formula  symmetry  theory  calculated band gap Eg [eV]
monoclinic Ba2SrPbS4  P2/m, #10  M11  7.53